K₃LaY₂Te₆ in C2/m by r²SCAN+rVV10 -> distance to the next valence band 0.00 eV
CsCN₃O₆ in P2₁/c by r2SCAN -> distance to the next valence band 0.00 eV
C₁₈H₁₅Cl₃PSb in P1̄ by r²SCAN+rVV10 -> distance to the next valence band 0.06 eV
KGaTe2 in C2/c by r²SCAN+rVV10 -> distance to the next valence band 0.00 eV
Y2SnSe4 in Cmcm by r²SCAN+rVV10 -> distance to the next valence band 0.09 eV
thallium(I) nitrate-III by r2SCAN -> distance to the next valence band 0.00 eV
Cs₂RbInF₆ in Fm3̄m by r2SCAN -> distance to the next valence band 0.00 eV
Cs₃MoSe₃ in C2/m by r²SCAN+rVV10 -> distance to the next valence band 0.00 eV
Fr4TlBr5 in I4 by r²SCAN+rVV10 -> distance to the next valence band 0.55 eV
La₃ScS₆ in P2₁/m by r²SCAN+rVV10 -> distance to the next valence band 0.29 eV
La₃CoWO₆S₃ in P6₃/m by r2SCAN -> distance to the next valence band 0.04 eV
SrSnF₄ in P4/nmm by r²SCAN+rVV10 -> distance to the next valence band 0.68 eV